Simulation summary

clean AlN(000-1) with a 2×2 Al-adatom reconstruction, reaction Zn(C2H5)2(g) → ZnC2H5* + C2H5* (dissociative adsorption; ZnC2H5 goes to the N rest atom and C2H5 to the Al adatom) at an adatom and the nearest rest atom (bare Al and bare N), 1.00 nm² surface cell by r²SCAN+rVV10 (remark: not checked against measurements) → adsorption energy prior to reaction, negative for binding -2.43 eV, energy of reaction, from isolated reactants to product -3.55 eV
wurtzite ZnO alloyed with Co at 33.3% of the cation sites, 0 GPa, Zn32Co16O48 quasirandom supercell, single configuration by HSE06 hybrid DFT (remark: not checked against measurements; an electronic state is unsure) → lattice parameter a 3.255 Å, c 5.218 Å